Simulation summary

Task: estimate the r2SCAN+D3(BJ) result for the point defect V_H^{×} (site 1 of 2) in Y2H2BrI3 (P3m1) (32-atom simulation cell).
Answer: M_tot per cell 1.002 Bohr magnetons and largest on-site spin moment 0.169 Bohr magnetons